With r2SCAN+rVV10, we obtain for the reaction AlCl3* + CO(g) → AlCl3(CO)* at a top Al atom (originally bonded to 3 O) on clean α-Al2O3(0001) surface (1.37 nm² cell) (remark: not checked against measurements; a state may be metastable) a ΔE_rxn for the ligand-uptake step of 2.21 eV.
Calculations on O interstitial in amorphous In-Ga-Zn-O (In:Ga:Zn = 1:3:6) (mean over sites) with DD-PBE0 (remark: a learned potential made the glass; not checked against measurements, and a related check on crystals missed) yield a transition level ε(0/2−) measured down from the CBM of 1.63 eV and a transition level ε(0/2−) measured from the VBM of 2.07 eV.
Calculations on hexagonal Ge3Lu5 in P63/mcm (r2SCAN structure) with hybrid DFT (HSE06) yield a ballistic-limit conductance per cross-sectional area, current crossing the (0001) plane of 0.227 ×10¹⁵ S/m², a ballistic-limit conductance per cross-sectional area, current crossing the (10-10) plane of 0.177 ×10¹⁵ S/m², a ballistic-limit conductance per cross-sectional area, current crossing the (11-20) plane of 0.179 ×10¹⁵ S/m² and a ballistic-limit conductance per cross-sectional area, current crossing the (10-11) plane of 0.213 ×10¹⁵ S/m².
With ωB97M-V/SMD//B3LYP-D4 with no outer waters, we obtain for the aqueous conversion of [YF4(OH)(H2O)2]²⁻ (pentagonal bipyramidal, singlet) to [YF4(OH)]²⁻ (trigonal bipyramidal, singlet) (balanced by liquid water) (remark: not checked against measurements) a ΔG°(25 °C) of -13.5 kJ/mol.
Calculations on Ni migration by the vacancy mechanism in TiC in Fm-3m (on C's site, paired with a vacancy of C) with HSE06 on r2SCAN geometries (remark: not checked against measurements; a hybrid on so coarse a k-mesh is unreliable in a metal; activation energies built on it missed their lab check) yield an Em (3D) of 2.39 eV.
Calculations on tricarbonyl(2,3-dimethylbutadiene)ruthenium adsorbed on a full inhibitor layer of (dimethylamino)trimethylsilane (bound by SiMe3(NMe2) → SiC5H14N* + ½ H2; 1.9 per nm²), less one molecule per cell, on clean ruthenium (0001) surface (1.57 nm² cell) with r2SCAN+rVV10 (remark: not checked against measurements) yield a molecular adsorption energy (negative if bound) of -4.21 eV.
Calculations on Sn (single atom) / free-standing 1L h-BN with tetravacancy (1 B + 3 adjacent atoms missing) with RPBE on r2SCAN+rVV10 geometries (remark: not checked against measurements; assumes that the spin changes freely) yield a cross-layer diffusion barrier from the global-minimum site of 1.87 eV.
Calculations on the reaction SiH2Cl2* → SiHCl2* + H* on Rh(211) with r2SCAN+rVV10//rev-vdW-DF2 (remark: the same calculation in rev-vdW-DF2 missed its lab check; it probably has a faster way to split; the saddle is mainly another motion than the bond's breaking; the slab's lower magnetic state isn't used; further bonds break past the saddle) yield an activation energy from the adsorbed reactant of 0.09 eV and a TS energy vs. gas-phase reactant of -1.02 eV.